NbSe<sub>2</sub>Br<sub>2</sub> (C2/m) ((001)-plane biaxial strain: +3.6%, cell clamped out of plane) was studied in PBE+D3(BJ) (remark: doubtful), where its mean electronic relative permittivity equals 6.858 and its long-wavelength refractive index (mean over directions) equals 2.619.
Within DFT (r2SCAN), Ge<sub>5</sub>Se<sub>2</sub>Te<sub>3</sub> (R-3m) is found to have a lattice constant a of 4.127 Å, a lattice constant c of 50.36 Å, a density of 6.061 g/cm³, a mean distance to the nearest neighbour of 2.903 Å, a shortest distance from Se to its first shell of neighbours of 2.843 Å and a longest distance from Se to its first shell of neighbours of 2.847 Å.